BaGaAlTe₄, (100) thin film, ~8 Å thick, indexed on the ordered crystal's axes, outermost Te replaced by Se by DFT-PBEsol -> E_vac − E_CBM 3.48 eV
MgAl₂GeO₆(001) surface in C2/c, No. 15, d_slab = 10.0 Å by DFT-HSE06 -> computed E_g^dir 4.447 eV